Calculated properties

At the r2SCAN+U level, CaMnTeO6 in P312 (at 300 K) shows a median phonon mean free path for heat conduction of 43 nm, a median speed of heat-carrying phonons of 3.3 km/s and a median phonon lifetime (heat-carrying modes) of 13 ps. According to r²SCAN, orthorhombic perovskite CaIrO3 (calculated at 600 K) has a median phonon mean free path for heat conduction of 14 nm, a median speed of heat-carrying phonons of 2.9 km/s and a median phonon lifetime (heat-carrying modes) of 4.4 ps. At the r2SCAN+rVV10 level, SrCa2Se3 in #164 (calculated at 300 K) shows a median phonon mean free path for heat conduction of 29 nm, a median speed of heat-carrying phonons of 2.2 km/s and a median phonon lifetime (heat-carrying modes) of 13 ps. According to r2SCAN+rVV10, AsP3 in Pm (at 600 K) has a median phonon mean free path for heat conduction of 8.3 nm, a median speed of heat-carrying phonons of 2.9 km/s and a median phonon lifetime (heat-carrying modes) of 2.8 ps. At the r²SCAN level, Y3Al5S12 in Ia-3d (at 600 K) shows a median phonon mean free path for heat conduction of 31 nm, a median speed of heat-carrying phonons of 3.2 km/s and a median phonon lifetime (heat-carrying modes) of 7.8 ps. At the r2SCAN+rVV10 level, Sr2MgBi2 in Cmc21 (at 300 K) shows a median phonon mean free path for heat conduction of 27 nm, a median speed of heat-carrying phonons of 1.5 km/s and a median phonon lifetime (heat-carrying modes) of 15 ps. At the r²SCAN level, NaDyS2 in #166 (calculated at 300 K) shows a median phonon mean free path for heat conduction of 20 nm, a median speed of heat-carrying phonons of 2.3 km/s and a median phonon lifetime (heat-carrying modes) of 8.8 ps. At the r²SCAN level, Y2ZrS5 in #62 (calculated at 600 K) shows a median phonon mean free path for heat conduction of 15 nm, a median speed of heat-carrying phonons of 3.0 km/s and a median phonon lifetime (heat-carrying modes) of 4.8 ps. At the r²SCAN level, NaYbSiO4 in Pnma (at 300 K) shows a median phonon mean free path for heat conduction of 44 nm, a median speed of heat-carrying phonons of 2.8 km/s and a median phonon lifetime (heat-carrying modes) of 15 ps. At the r2SCAN+rVV10 level, CsDyCdTe3 in #63 (calculated at 300 K) shows a median phonon mean free path for heat conduction of 16 nm, a median speed of heat-carrying phonons of 1.3 km/s and a median phonon lifetime (heat-carrying modes) of 12 ps. According to r²SCAN, ScTaO4 in #30 (calculated at 600 K) has a median phonon mean free path for heat conduction of 23 nm, a median speed of heat-carrying phonons of 3.0 km/s and a median phonon lifetime (heat-carrying modes) of 5.9 ps. According to r²SCAN, Ba4Ir2O9 in P-3m1 (at 300 K) has a median phonon mean free path for heat conduction of 13 nm, a median speed of heat-carrying phonons of 2.3 km/s and a median phonon lifetime (heat-carrying modes) of 5.7 ps.